Computed values

low-density amorphous InGaZnO<sub>4</sub> (5.53 g/cm³), O atom (bonded to 1 In and 2 Ga; 2.89 Å from the defect) at an O vacancy holding one H (charge -1; as H on metal; the missing O was bonded to 1 In, 1 Ga and 1 Zn; nearest metals Ga at 1.8 Å, Zn at 1.9 Å, In at 2.6 Å, Ga at 2.8 Å and Ga at 3.4 Å) / r2SCAN (remark: not checked against measurements; a learned potential made the glass; metals trap two of the electrons, and in HSE06 such forms are almost never as stable as charge +1; without the cell's charged background, about 0.2 eV higher per unit of positive charge; with the core hole its sign may differ) / initial-state O 1s binding-energy shift (relative to its element's mean in the defect-free film): 0.96 eV / initial-state O 1s binding-energy shift (relative to the same atom without the defect): 0.11 eV
amorphous In-Ga-Zn-O (In:Ga:Zn = 4:2:3), O atom (bonded to 1 In and 2 Ga; 2.92 Å from the defect) at interstitial H (charge +1; as a hydroxyl; nearest metals Zn at 2.5 Å, In at 2.6 Å, Ga at 2.6 Å, In at 3.3 Å and Ga at 3.4 Å) / r2SCAN (remark: not checked against measurements; a learned potential made the glass; includes a lasting rearrangement of the glass; without the cell's charged background, about 0.2 eV higher per unit of positive charge; with the core hole its sign may differ) / initial-state O 1s binding-energy shift (relative to its element's mean in the defect-free film): 0.26 eV / initial-state O 1s binding-energy shift (relative to the same atom without the defect): 0.27 eV